Calculated properties

[r2SCAN+rVV10] Tl2TcI4Br2 in C2/m, no. 12: principal component of the electric field gradient at the thallium site = -5.11 ×10²¹ V/m², EFG asymmetry parameter η at the Tl site = 0.54, principal component of the electric field gradient at the technetium site = -2.35 ×10²¹ V/m², EFG asymmetry parameter η at the Tc site = 0.13, modulus of the technetium nuclear quadrupole coupling e²Qq/h = 7.32 MHz, highest Tc NQR frequency = 1.22 MHz
[DFT (r2SCAN)] Ta3Nb8 in C2/m, no. 12: reflectance dip wavelength = 570 nm, reflectance at the dip minimum = 49 %
[DFT (r2SCAN)] AlTiNbO6 in P4_2nm, no. 102: ΔEf = -3.13 eV/atom
[DFT (r2SCAN)] Mg3Ag3Ga8 in Immm, no. 71: average partial charge on magnesium by Bader partitioning = 1.58 e, average partial charge on silver by Bader partitioning = -0.51 e, average partial charge on gallium by Bader partitioning = -0.40 e
[DFT (r2SCAN)] Ti2TaAg in P4/mmm, no. 123: hyperbolic spectral bandwidth Δ(ħω) = 0.00 eV, average interband dielectric loss factor ε″ over the 800–2500 nm band = 50
[DFT (r2SCAN)] Sc5ZrAg4 in P4/mmm, no. 123: reflectivity at 450 nm = 42 %, reflectivity at 550 nm = 44 %, reflectivity at 633 nm = 49 %, reflectivity at 650 nm = 51 %
[r2SCAN+rVV10] La4SnBiSe2 in P2/m: orbital-resolved DOS at EF for Se 4p (eV⁻¹ per Se atom) = 0.046
[DFT (r2SCAN)] VS (vanadium monosulfide) in P-6m2, no. 187: D(EF) = 0.72 per eV per atom
[r2SCAN shifted to the HSE06 gap] Li3Ag3CuF8 in C2/m, no. 12: energy at which direct absorption first reaches 1 per micrometre = 3.60 eV, calculated onset energy in excess of the band gap Eg = 0.01 eV, energy at which direct absorption first reaches 10 per micrometre = 6.56 eV, direct optical absorption coefficient α at λ = 589 nm = 0.00 per μm, theoretical maximum power conversion efficiency of a 0.5 μm thick solar cell from direct absorption = 0.3 %
[DFT (r2SCAN)] Ta2NbW3Mo6 in Immm, no. 71: average partial charge on tantalum by Bader partitioning = 0.70 e, average partial charge on niobium by Bader partitioning = 0.74 e, average partial charge on tungsten by Bader partitioning = -0.26 e, average partial charge on molybdenum by Bader partitioning = -0.23 e
[DFT (r2SCAN)] Sb4O4(SO4)(OH)2 in Pca21: conduction-band effective mass = 1.20 m0
[r2SCAN+rVV10] Ba2SrAg3Bi4 in P-4m2, no. 115: principal component of the electric field gradient at the barium site = 3.51 ×10²¹ V/m², EFG asymmetry parameter η at the Ba site = 0.51, modulus of the barium nuclear quadrupole coupling e²Qq/h = 20.0 MHz, highest Ba NQR frequency = 10.4 MHz, principal component of the electric field gradient at the strontium site = -1.92 ×10²¹ V/m², EFG asymmetry parameter η at the Sr site = 0.00